Calculated properties

CdCl$_2$ in R$\bar{3}$m, sheet, 2-layer
functional: WC
ionization energy: 8.0 eV

ordered WS$_{1.2}$Se$_{0.8}$ in Cm, sheet, 1 ML
functional: r2SCAN meta-GGA
EA: 3.6 eV